Calculated properties

[r2SCAN+rVV10] lone gold (Au) atom on free-standing monolayer h-BN with an isolated B vacancy, lattice stretched 6% in both in-plane directions (remark: not checked against measurements; assumes that the spin changes freely; leaving the opening costs more): activation energy for penetration of the sheet from the site where it lands = 0.43 eV
[RPBE on r2SCAN+rVV10 geometries] single Mg adatom on a free-standing h-BN monolayer containing a single B vacancy (remark: not checked against measurements; leaving the opening costs more): activation energy for penetration of the sheet from the site where it lands = 1.28 eV